First-principles data

rev-vdW-DF2//r²SCAN+rVV10 gives the etch step (*Si)SiF3 + H(g) → *Si• + SiHF3(g) (H• breaking the last Si-Si back bond; once the site has reacted with 2 F2) on Si(111) with one F on each top Si atom (surface area of 1.15 nm² per cell) (remark: not checked against measurements; an adsorbed atom starts beneath the surface) a binding energy of the reactant on the surface before reaction (negative if bound) of -0.03 eV, a net reaction energy including product desorption, relative to the separated reactants of -2.25 eV, an energy of reaction from the isolated reactants to the adsorbed products, without desorption of -2.53 eV and an E_des of the gaseous product of 0.28 eV.